Calculated properties

PBE0-D3(BJ)//ωB97X-D3(BJ) predicts that the oxidative addition reaction Ir(Me-amd)(CO)(g) + CH4(g) → IrH(Me-amd)(CH3)(CO)(g) (Me-amd: N,N'-dimethylacetamidinate) (remark: the same calculation in ωB97M-V missed its lab check on transition metals' reaction enthalpies) has a H(products) − H(reactants) at 298 K of -98.5 kJ mol⁻¹. PBE0-D3(BJ)//ωB97X-D3(BJ) predicts that the gas-phase ligand exchange Mo((CH3)3CN)2(N(CH3)2)2 + BH3 → MoH((CH3)3CN)2(N(CH3)2) + BH2N(CH3)2 (remark: not checked against measurements) has a H(products) − H(reactants) at 298 K of -112.6 kJ mol⁻¹. ωB97M-V//ωB97X-D3(BJ) gives the gas-phase protolysis SiHCl2NH2 + NH3 → SiHCl(NH2)2 + HCl a H(products) − H(reactants) at 298 K of 24.8 kJ mol⁻¹, a Gibbs free energy of reaction at 100 °C and 1 bar of 28.0 kJ mol⁻¹, a Gibbs free energy of reaction at 200 °C and 1 bar of 28.5 kJ mol⁻¹, a Gibbs free energy of reaction at 300 °C and 1 bar of 28.8 kJ mol⁻¹ and a Gibbs free energy of reaction at 400 °C and 1 bar of 28.9 kJ mol⁻¹. PBE0-D3(BJ)//ωB97X-D3(BJ) gives the gas-phase formation of Al(CH3)2(PH2) and HCl from Al(CH3)2Cl and PH3 by protonolysis a H(products) − H(reactants) at 298 K of 116.6 kJ mol⁻¹. CCSD(T)//ωB97X-D3(BJ) gives the abstraction reaction WOF4 + SiH3 → WOF3 + SiH3F in the gas phase (remark: the same calculation in ωB97M-V missed its lab check on transition metals' reaction enthalpies; strong spin-orbit coupling is left out) a H(products) − H(reactants) at 298 K of -87.8 kJ mol⁻¹. CCSD(T)//ωB97X-D3(BJ) predicts that the gas-phase formation of Si(CH3)3(SCH3) and HCl from SiCl(CH3)3 and CH3SH by protonolysis has a H(products) − H(reactants) at 298 K of 46.6 kJ mol⁻¹. r2SCAN-D4//ωB97X-D3(BJ) predicts that the gas-phase reaction MoO2(acac)2 + cyclo[NHSiH2NHSiH2] → MoO2(cyclo[NSiH2NHSiH2])(acac) + Hacac (second reactant: a molecular model of a silazane ring of two Si; surface modeled: silicon nitride; Hacac: acetylacetone (enol), acac: acetylacetonate) (remark: not checked against measurements; a structure keeps a stray imaginary mode) has a H(products) − H(reactants) at 298 K of 39.7 kJ mol⁻¹. PBE0-D3(BJ)//ωB97X-D3(BJ) gives the homogeneous gas reaction TiI4 + SiF2 → Ti(SiF2I)I3 (bond insertion) (remark: the same calculation in ωB97M-V missed its lab check on transition metals' reaction enthalpies) a H(products) − H(reactants) at 298 K of -71.8 kJ mol⁻¹. CCSD(T)//ωB97X-D3(BJ) gives the gas-phase oxidative addition CoCl2 + CH4 → CoH(CH3)Cl2 (remark: the same calculation in ωB97M-V missed its lab check on transition metals' reaction enthalpies; spin-contaminated; a species has a lower, rearranged form) a H(products) − H(reactants) at 298 K of 169.2 kJ mol⁻¹. PBE0-D3(BJ)//ωB97X-D3(BJ) predicts that the gas-phase ligand exchange WH(O)2Cl + BH3 → WH2(O)2 + BH2Cl (remark: not checked against measurements) has a H(products) − H(reactants) at 298 K of 51.5 kJ mol⁻¹. ωB97M-V//ωB97X-D3(BJ) predicts that the gas-phase ligand exchange Hf(N(CH3)2)4 + BCl3 → Hf(N(CH3)2)3Cl + BCl2N(CH3)2 (remark: not checked against measurements) has a H(products) − H(reactants) at 298 K of -183.9 kJ mol⁻¹, a Gibbs free energy of reaction at 100 °C and 1 bar of -183.1 kJ mol⁻¹, a Gibbs free energy of reaction at 200 °C and 1 bar of -183.4 kJ mol⁻¹, a Gibbs free energy of reaction at 300 °C and 1 bar of -183.8 kJ mol⁻¹ and a Gibbs free energy of reaction at 400 °C and 1 bar of -184.2 kJ mol⁻¹. r2SCAN-D4//ωB97X-D3(BJ) predicts that the gas-phase ligand exchange Hf(N(CH3)2)3Cp + Al(CH3)3 → Hf(N(CH3)2)2(CH3)Cp + Al(N(CH3)2)(CH3)2 (remark: not checked against measurements) has a H(products) − H(reactants) at 298 K of 0.1 kJ mol⁻¹. PW6B95-D3(BJ)//ωB97X-D3(BJ) gives the gas-phase formation of Ti(NH2)4 and HF from Ti(NH2)3F and NH3 by protonolysis (remark: the same calculation in ωB97M-V missed its lab check on transition metals' reaction enthalpies) a H(products) − H(reactants) at 298 K of 119.1 kJ mol⁻¹. ωB97M-V//ωB97X-D3(BJ) gives the gas-phase oxidative addition Pt(CH3)2(COD) + GeH4 → PtH(GeH3)(CH3)2(COD) (cod: 1,5-cyclooctadiene) (remark: this method missed its lab check on transition metals' reaction enthalpies; the path may end in a higher isomer of the product) a H(products) − H(reactants) at 298 K of 12.4 kJ mol⁻¹, a Gibbs free energy of reaction at 100 °C and 1 bar of 71.8 kJ mol⁻¹, a Gibbs free energy of reaction at 200 °C and 1 bar of 88.0 kJ mol⁻¹, a Gibbs free energy of reaction at 300 °C and 1 bar of 104.0 kJ mol⁻¹ and a Gibbs free energy of reaction at 400 °C and 1 bar of 119.9 kJ mol⁻¹. PW6B95-D3(BJ)//ωB97X-D3(BJ) (ωB97X-V for some structures) predicts that the gas-phase oxidative addition Ru(PhEt) + H2S → RuH(PhEt)(SH) (PhEt: ethylbenzene) (remark: the same calculation in ωB97M-V missed its lab check on transition metals' reaction enthalpies) has a H(products) − H(reactants) at 298 K of -233.7 kJ mol⁻¹. ωB97M-V//ωB97X-D3(BJ) gives the gas-phase insertion TaH3Cp2 + SiCl2 → TaH2(SiHCl2)Cp2 (remark: this method missed its lab check on transition metals' reaction enthalpies) a H(products) − H(reactants) at 298 K of -213.9 kJ mol⁻¹, a Gibbs free energy of reaction at 100 °C and 1 bar of -145.5 kJ mol⁻¹, a Gibbs free energy of reaction at 200 °C and 1 bar of -126.8 kJ mol⁻¹, a Gibbs free energy of reaction at 300 °C and 1 bar of -108.2 kJ mol⁻¹ and a Gibbs free energy of reaction at 400 °C and 1 bar of -89.8 kJ mol⁻¹.